| Formula | Symmetry | System | Theory | Ionization energy [eV] |
|---|---|---|---|---|
| RbIF | - | film, in (101) orientation,, thickness: approx. 8 Å, indexing: ordered cell | DFT-HSE06 | 5.10 |
| Ba2MgO3 (barium magnesium oxide) | No. 15 | (001) surface plane, film thickness 18.7 Å | DFT-r2SCAN | 4.29 |
| BeZnS2 (beryllium zinc sulfide) | No. 33 | (100) surface plane, film thickness 9.3 Å | DFT (LDA) | 6.41 |
| NaP (sodium phosphide) | - | film, in (001) orientation,, ≈10-Å-thick layer | HSEsol | 2.96 |
| Na2TlPO4 | I-42m | (100) surface, 8.4 Å film | DFT-HSE06 | 6.43 |
| Sn2HfS4Se2 | No. 12 | isolated sheet, 2 monolayers | rVV10 | 6.17 |
| AuGaTe2 | Ibam | sheet, 1 layer | SCAN | 5.36 |
| MgZrTiO5 (magnesium zirconium titanium oxide) | No. 12 | (100) surface plane, film thickness 10.0 Å | LAK | 7.56 |